Within r2SCAN meta-GGA, B3 Ba5 H1 O9 in C222_1 is found to have a ΔE(VB1–VB2) of 0.00 eV.
The 193Ir Mössbauer spectrum of Ir2 La4 Rh1 in C2/m was studied in r2SCAN meta-GGA, where its Ir Mössbauer shift δ (w.r.t. Ir metal) equals 3.23 mm/s.
Ge1 La6 Si2 in Immm was studied in r2SCAN meta-GGA, where its magnetic moment per atom equals 0.14 μB per atom.
Within r2SCAN meta-GGA, Mn3FeIr12 in P4/mmm is found to have a magnetic moment per atom of 0.05 μB per atom.